r2SCAN run on GaZn3Pt3 [R-3m, no. 166] finished: interband ε2 (3 eV) = 9.1, interband ε2 (5 eV) = 5.4
r²SCAN+rVV10 run on Ca2SrBa3Te6 [C2/m, no. 12] finished: hole mass (at 23° from [10−1]) = 0.54 m_e, hole mass (along b) = 0.69 m_e, hole mass (at 18° from [101]) = 0.70 m_e
r2SCAN run on Ga2Ag4Ba [Cmmm, no. 65] (remark: metallic, and in good metals electrons carry most of the heat) finished: bulk over shear modulus = 2.51, longitudinal sound speed = 3.49 km/s, transverse sound speed = 1.78 km/s, mean sound speed = 1.99 km/s, Debye temperature = 213 K, minimum lattice thermal conductivity = 0.50 W/(m K)
r2SCAN run on ReSc2B6 [Pbam, no. 55] finished: mean interband ε2 from 800 to 2500 nm = 23